Within r2SCAN+rVV10, orthorhombic ordered AgIn₀.₅Al₀.₅Se₂ in P222₁, orthorhombic is found to have a density of 5.40 g/cm³, an energy above competing phases of 3 meV/atom and a cohesive energy of 3.54 eV/atom.
rhombohedral FrLaS₂ in R3̄m, rhombohedral was studied in r2SCAN+rVV10, where its density equals 5.34 g/cm³ and its energy above competing phases equals -118 meV/atom.
Within r²SCAN, orthorhombic BaPa₂O₆ in Immm, orthorhombic is found to have a density of 8.95 g/cm³ and a cohesive energy of 7.22 eV/atom.
Within GGA-PBE, tetragonal Cu₂MgScSe₄ in I4̄2m, tetragonal is found to have a density of 4.35 g/cm³, an energy above competing phases of 122 meV/atom, a cohesive energy of 3.68 eV/atom and a states at Fermi level of 0.82 per eV per atom.
monoclinic Rb₇CuF₉ in C2/m, monoclinic was studied in r²SCAN, where its density equals 3.87 g/cm³, its energy above competing phases equals 44 meV/atom and its cohesive energy equals 3.70 eV/atom.
Within r2SCAN+rVV10, trigonal Be₂(BO₃)Br in P3, trigonal is found to have a density of 2.68 g/cm³, an energy above competing phases of 39 meV/atom and a cohesive energy of 5.92 eV/atom.
tetragonal Na₂PdC₂ in P4/mmm, tetragonal was studied in r²SCAN, where its density equals 4.02 g/cm³, its energy above competing phases equals 87 meV/atom, its cohesive energy equals 4.26 eV/atom and its states at Fermi level equals 0.04 per eV per atom.
Within r2SCAN+U, Li13Co6RuO20 in P1 is found to have a density of 4.44 g/cm³ and an energy above competing phases of 20 meV/atom.
trigonal Na₂NiC₂ in P3̄m1, trigonal was studied in r2SCAN+rVV10, where its density equals 2.60 g/cm³, its energy above competing phases equals 103 meV/atom and its cohesive energy equals 4.42 eV/atom.
monoclinic Li₁₁Mn₅SbO₁₈ in Cc, monoclinic was studied in r2SCAN+U, where its density equals 4.14 g/cm³ and its energy above competing phases equals 21 meV/atom.
monoclinic TcP₂O₇ in P2₁, monoclinic was studied in r²SCAN, where its density equals 3.42 g/cm³ and its cohesive energy equals 5.43 eV/atom.
Within r2SCAN+rVV10, Ca(OH)2 in P-3m1 is found to have a density of 2.34 g/cm³, an energy above competing phases of -40 meV/atom and a cohesive energy of 4.57 eV/atom. When Ca(OH)2 (P-3m1) is measured, the density is 2.2 g/cm³ (hexagonal, approximate) and the cohesive energy is 2097.9 kJ/mol (298 K, enthalpy of atomisation at 298.15 K).
Within LDA, Pb3(PF6)F5 in P1 is found to have a density of 7.09 g/cm³.
tetragonal lead bismuth oxybromide in P4/mmm, tetragonal was studied in r2SCAN+rVV10, where its density equals 8.69 g/cm³ and its cohesive energy equals 3.93 eV/atom.
Within r²SCAN, SbNH3Cl7 in P1 is found to have a density of 2.47 g/cm³, an energy above competing phases of 73 meV/atom and a cohesive energy of 2.59 eV/atom.
triclinic Rb₃(OH)₃·2H₂O in P1, triclinic was studied in r2SCAN+rVV10, where its density equals 3.16 g/cm³, its energy above competing phases equals 11 meV/atom and its cohesive energy equals 3.55 eV/atom.
Within GGA-PBE, tetragonal SmPd₅Al in P4/mmm, tetragonal is found to have a density of 9.61 g/cm³, an energy above competing phases of 81 meV/atom and a states at Fermi level of 0.29 per eV per atom.
rhombohedral CsCd₄As₃ in R3̄m, rhombohedral was studied in r2SCAN+rVV10, where its density equals 6.05 g/cm³, its cohesive energy equals 2.25 eV/atom and its states at Fermi level equals 0.013 per eV per atom.
Within GGA-PBE, TiFeH6 in P63mc is found to have a density of 3.49 g/cm³, an energy above competing phases of 57 meV/atom and a cohesive energy of 3.10 eV/atom.
rhombohedral Sr₃Mn₂Sb₂Te₂ in R3̄m, rhombohedral was studied in r²SCAN, where its density equals 4.96 g/cm³, its energy above competing phases equals 6 meV/atom and its cohesive energy equals 3.66 eV/atom.
Within r²SCAN, hexagonal ScTiFe₃Si in P6₃mc, hexagonal is found to have a density of 5.86 g/cm³, a cohesive energy of 5.00 eV/atom and a states at Fermi level of 0.489 per eV per atom.
Within GGA-PBE, silica sodalite (silicon dioxide) is found to have a density of 1.64 g/cm³, an energy above competing phases of 10 meV/atom and a cohesive energy of 6.38 eV/atom. In experiments on SiO2 (amorphous), the cohesive energy is 1851.5 kJ/mol, or 6.3967 eV per atom (298 K, enthalpy of atomisation from thermochemical data). In experiments on SiO2 (amorphous, fused quartz glass), the density is 2.2 g/cm³ (293 K).
α-TiNI in Pmmn was studied in r2SCAN+rVV10, where its density equals 5.02 g/cm³ and its cohesive energy equals 5.11 eV/atom.
SiPN3 in Pna21 was studied in r2SCAN+rVV10, where its density equals 3.01 g/cm³ and its cohesive energy equals 5.41 eV/atom.
monoclinic chromium thiophosphate in C2/m, monoclinic was studied in r2SCAN+rVV10, where its density equals 2.89 g/cm³, its energy above competing phases equals -61 meV/atom and its cohesive energy equals 3.89 eV/atom. When CrPS4 (C2) is measured, the density is 2.88 g/cm³ (directly measured density).
Within r²SCAN, monoclinic Li₄Mg₂Os₂O₉ in C2/m, monoclinic is found to have a density of 6.02 g/cm³ and a cohesive energy of 4.96 eV/atom.
Within r²SCAN, orthorhombic Mn₄FeCl₁₀ in Pnnm, orthorhombic is found to have a density of 3.20 g/cm³, an energy above competing phases of 11 meV/atom and a cohesive energy of 3.54 eV/atom.
Within r²SCAN, tetragonal PdCu₃Au₂ in P4/nmm, tetragonal is found to have a density of 13.61 g/cm³, an energy above competing phases of -11 meV/atom, a cohesive energy of 3.89 eV/atom and a states at Fermi level of 0.25 per eV per atom.
orthorhombic Y₆Rh₂Sn in Immm, orthorhombic (non-spin-polarized) was studied in r²SCAN, where its density equals 6.01 g/cm³, its cohesive energy equals 4.99 eV/atom and its states at Fermi level equals 0.659 per eV per atom.
Within r²SCAN, trigonal sodium yttrium carbonate in P3̄1c, trigonal is found to have a density of 3.20 g/cm³, an energy above competing phases of 10 meV/atom and a cohesive energy of 6.02 eV/atom.
cubic cesium magnesium iodide in Pm3̄m, cubic was studied in r²SCAN, where its density equals 4.41 g/cm³, its energy above competing phases equals 50 meV/atom and its cohesive energy equals 2.66 eV/atom.
cubic CsAg in P4̄3m, cubic was studied in GGA-PBE, where its density equals 3.92 g/cm³ and its cohesive energy equals 1.50 eV/atom.